First-principles data

* Sr-In-Ga compound Sr12InGa6 [Im-3]: r2SCAN calculated density 3.72 g/cm³
* iron germanide Fe5Ge3 [Cmcm]: r2SCAN calculated density 8.07 g/cm³
* Fe-Co compound FeCo3 [P6_3/mmc]: r2SCAN calculated density 8.73 g/cm³
* lanthanum platinum boride La2Pt4B [P2_1/m]: r2SCAN (remark: elastically unstable) calculated density 12.5 g/cm³
* bismuth manganese oxide BiMnO4 [P2/c]: r2SCAN+U calculated density 7.10 g/cm³
* ZnZrS3O12 [R3c]: r2SCAN calculated density 2.97 g/cm³
* Cr-Fe compound Cr3Fe4 [I4/mmm]: r2SCAN calculated density 7.37 g/cm³
* CrP4O11 [P2_1/c]: r2SCAN+U calculated density 2.77 g/cm³
* La-Rh-Pt-Sn compound La2Rh3PtSn4 [P-4m2]: r2SCAN (remark: elastically unstable) calculated density 9.45 g/cm³
* yttrium palladium oxide Y2PdO4 [Pbca]: r2SCAN calculated density 6.30 g/cm³
* NaPF6·H2O [Pnna]: r2SCAN calculated density 2.50 g/cm³; vs lab value: NaPF6(H2O) (phase not stated): density = 2.369 g/cm³ (292 K)
* AgHfB2O6 [C2/c]: r2SCAN calculated density 6.12 g/cm³